DFT results

* Fe$_2$GaAl (space group Fm-3m, cubic): GGA-PBEsol density of states within about 0.4 eV of the Fermi level 1.124 states/eV per atom, spin polarisation near the Fermi level -56.40 %, largest spin moment on one atom 0.688 μB
* Ta$_3$W$_2$ (space group I4/mmm, tetragonal), neutral $\mathrm{Ta_{W}}$, supercell size: 25 atoms: HISS density of states within about 0.4 eV of the Fermi level 0.745 states/eV per atom
* LaGa$_3$ (space group P6$_3$/mmc, hexagonal): HSE12s density of states within about 0.4 eV of the Fermi level 0.248 states/eV per atom
* pentatungsten trisilicide (space group C2/c, monoclinic), $\mathrm{Bi_{W}}$ (15-fold site), substituted fraction x = 1/20: r²SCAN density of states within about 0.4 eV of the Fermi level 0.529 states/eV per atom
* Zr4InSiC2 (space group P-6m2), neutral Si-on-In antisite, 32-atom cell: GGA-PBEsol density of states within about 0.4 eV of the Fermi level 0.349 states/eV per atom
* Cu$_2$RhSe$_4$ (space group P2/m, monoclinic), neutral $\mathrm{Vac_{Se}}$ (next to 2 Cu, 1 Rh and 1 Se), supercell size: 28 atoms: HSE density of states within about 0.4 eV of the Fermi level 0.324 states/eV per atom
* cubic triniobium tin, $\mathrm{W_{Sn}}$, substituted fraction x = 1/8: HSE density of states within about 0.4 eV of the Fermi level 0.833 states/eV per atom
* Ti5Mo3C2N2 (space group C2), neutral N vacancy, 36-atom cell: HSEsol density of states within about 0.4 eV of the Fermi level 0.450 states/eV per atom
* Pt$_7$Ag$_5$ (space group Pmm2, orthorhombic), $\mathrm{Zn_{Pt}}$ (site 1 of 5), substituted fraction x = 1/21: r2SCAN+SOC density of states within about 0.4 eV of the Fermi level 0.615 states/eV per atom
* YZr5Zn6 (space group Immm): HSE density of states within about 0.4 eV of the Fermi level 0.474 states/eV per atom
* Ni$_6$Zn$_8$Ga (space group R-3, rhombohedral): r2SCAN+rVV10 density of states within about 0.4 eV of the Fermi level 0.494 states/eV per atom
* Ge2SiC (space group Pm), neutral Si vacancy (next to 2 Ge and 2 Si), 24-atom cell: GFN1-xTB (tight binding) density of states within about 0.4 eV of the Fermi level 0.152 states/eV per atom
* Hf$_3$Co$_2$Si$_2$Ge (space group Cmc2$_1$, orthorhombic): GGA-PBEsol density of states within about 0.4 eV of the Fermi level 0.740 states/eV per atom, energy of mixing from Hf3Co2Si3 and Hf3Co2Ge3 in the Cmcm structure 15.49 meV/atom
* La$_2$Pt$_3$NiSi$_4$ (space group C222, orthorhombic): BEEF-vdW density of states within about 0.4 eV of the Fermi level 0.555 states/eV per atom
* TiMo2NbSe8 (space group Pmm2): LDA density of states within about 0.4 eV of the Fermi level 0.617 states/eV per atom
* rubidium hexachlorotechnetate(IV) (space group Fm-3m, cubic), neutral $\mathrm{Vac_{Cl}}$, supercell size: 36 atoms: HLE17 density of states within about 0.4 eV of the Fermi level 0.926 states/eV per atom
* NbWCr$_2$ (space group P4/mmm, tetragonal), neutral $\mathrm{Vac_{W}}$, supercell size: 32 atoms: r²SCAN density of states within about 0.4 eV of the Fermi level 0.876 states/eV per atom
* TaWS$_2$Se$_2$ (space group R3m, rhombohedral), $\mathrm{As_{S}}$ (next to 3 W), x_As = 12.5%: rVV10 (remark: doubtful: the cells may differ in a second way, such as a distortion that only some of them made, so their differences needn't come from the stated change) density of states within about 0.4 eV of the Fermi level 0.518 states/eV per atom
* V3Cr3Mn2 (space group Pmmm), Sn substituting for Cr (next to 2 Cr and 6 V), 1 in 12: WC density of states within about 0.4 eV of the Fermi level 0.659 states/eV per atom
* BaFe4Sb12 (space group Im-3): GGA-PBEsol density of states within about 0.4 eV of the Fermi level 0.745 states/eV per atom, spin polarisation near the Fermi level -42.11 %, largest spin moment on one atom 0.496 μB
* Fe$_2$ZnAl (space group P4/mmm, tetragonal): GGA-PBEsol density of states within about 0.4 eV of the Fermi level 0.735 states/eV per atom, spin polarisation near the Fermi level -55.89 %, largest spin moment on one atom 2.082 μB
* SrMg4Pd2 (space group P42/mnm), neutral Mg vacancy, 28-atom cell: HSE density of states within about 0.4 eV of the Fermi level 0.376 states/eV per atom
* CoNi3Ge2Si2 (space group Amm2), neutral H interstitial, 32-atom cell: r²SCAN density of states within about 0.4 eV of the Fermi level 0.204 states/eV per atom
* ZrPd$_6$Ga (space group P4/mmm, tetragonal), $\mathrm{Cu_{Pd}}$ (next to 2 Ga, 8 Pd and 2 Zr), substituted fraction x = 1/24: r²SCAN (remark: doubtful) density of states within about 0.4 eV of the Fermi level 0.303 states/eV per atom